Crystal; Symmetry; Theory; Result
Ca3PuN4; C2/m; r2SCAN; "mean Bader basin volume V_Bader of Ca 12.1 Å³; mean Bader basin volume V_Bader of Pu 16.0 Å³; mean Bader basin volume V_Bader of N 16.1 Å³"
La6MgRu2; C2/m, monoclinic; r2SCAN; formation energy -0.2 eV per atom
TaRh2Pt4; C2/m, monoclinic; r2SCAN; "Fermi-level DOS projected onto Ta 5d orbitals (per eV per Ta atom) 0.42; Fermi-level DOS projected onto Rh 4d orbitals (per eV per Rh atom) 1.07; Fermi-level DOS projected onto Pt 5d orbitals (per eV per Pt atom) 0.81"
TiRu4Ga3; I4/mmm, tetragonal; r2SCAN; "Fermi-level DOS projected onto Ti 3d orbitals (per eV per Ti atom) 0.23; Fermi-level DOS projected onto Ru 4d orbitals (per eV per Ru atom) 1.34; Fermi-level DOS projected onto Ga 4s orbitals (per eV per Ga atom) 0.031; Fermi-level DOS projected onto Ga 4p orbitals (per eV per Ga atom) 0.15"
Pb2B5O9I; Pnn2, orthorhombic; r2SCAN; energy offset between the first and second valence bands 0.00 eV
Sc3Ni2IrAl3; P-62m, hexagonal; r2SCAN; average imaginary part of the interband relative permittivity (800–2500 nm) 41
Ba2Ag2NiO2Se2; I4/mmm, tetragonal; r2SCAN; "Vzz(Ag) -1.83 ×10²¹ V/m²; Ag-site field-gradient asymmetry parameter 0.02; Vzz(Ba) 1.76 ×10²¹ V/m²; Ba-site field-gradient asymmetry parameter 0.00; Ba quadrupolar coupling constant CQ (absolute value) 10.1 MHz; highest nuclear quadrupole resonance frequency of barium 5.04 MHz"
Sr2RhZn; Amm2, orthorhombic; r2SCAN; N(EF) 0.47 per eV per atom
PoSe; P1, triclinic; r²SCAN+rVV10; "average partial charge on polonium by Bader partitioning 0.38 e; average partial charge on selenium by Bader partitioning -0.38 e"
Zr3Ni6Ge5; Pmmn, orthorhombic; r2SCAN; "Fermi-level DOS projected onto Zr 4d orbitals (per eV per Zr atom) 0.52; Fermi-level DOS projected onto Ni 3d orbitals (per eV per Ni atom) 0.54; Fermi-level DOS projected onto Ge 4s orbitals (per eV per Ge atom) 0.014; Fermi-level DOS projected onto Ge 4p orbitals (per eV per Ge atom) 0.22"
BiCrWO6; P42nm, tetragonal; r²SCAN+U; "mean Bader basin volume V_Bader of Bi 16.6 Å³; mean Bader basin volume V_Bader of Cr 8.1 Å³; mean Bader basin volume V_Bader of W 8.8 Å³; mean Bader basin volume V_Bader of O 12.9 Å³"
Ba2ZnSi3; Fmmm, orthorhombic; r2SCAN; bulk elastic modulus 57 GPa
Zr2TaIn; P4/mmm, tetragonal; r2SCAN; "shear modulus 41.8 GPa; Young's modulus of elasticity 112 GPa; ν 0.34; ρ 9.31 g/cm^3; hydrostatic bulk modulus 114 GPa; universal elastic anisotropy (AU) 2.5"
Mg3Pt4In4; Immm, orthorhombic; r2SCAN; "Vzz(In) -13.6 ×10²¹ V/m²; In-site field-gradient asymmetry parameter 0.40; In quadrupolar coupling constant CQ (absolute value) 254 MHz; highest nuclear quadrupole resonance frequency of indium 41.8 MHz"
ordered Cu3Ga0.25Al0.75; P4/mmm, tetragonal; r2SCAN; ρλ figure of merit along the worst transport axis 7.83 ×10⁻¹⁶ Ω m²
silicon(IV) selenide; P21/c, monoclinic; r²SCAN+rVV10; "bulk/shear modulus ratio 1.87; compressional wave velocity 2.77 km s⁻¹; vt 1.55 km s⁻¹; mean acoustic wave velocity 1.72 km s⁻¹; Debye temperature 172 K; minimum lattice thermal conductivity 0.37 W m-1 K-1"